GaF₃(s) in R-3c, etch reaction GaF3(s) + 3 C2H6(g) → Ga(C2H5)3(g) + 3 HF(g) by rev-vdW-DF2//r2SCAN+rVV10 (remark: only r2SCAN+rVV10 has a lab check's verdict) -> overall ΔE per removed atom 5.20 eV
(011̄2) surface of α-AlF₃ at its pentacoordinate site, reaction Al* + 3 F* + 2 CF3COOH(g) → Al vacancy + AlF(CF3COO)2(g) + 2 HF(g) at a top Al atom (originally bonded to 5 F), in-plane supercell area: 1.92 nm2 by RPBE//r2SCAN+rVV10 (remark: r2SCAN+rVV10 missed its lab check on which materials etch) -> overall ΔE per removed atom 3.46 eV